We ran DFT (r2SCAN) on triclinic LiAg24Ca7F48 (P1) (remark: the magnetic order is undecided) and found that its largest atomic moment is 0.53 μB, its magnetisation is 0.07 T and its lead of parallel spins over the best other order is -6 meV per magnetic atom.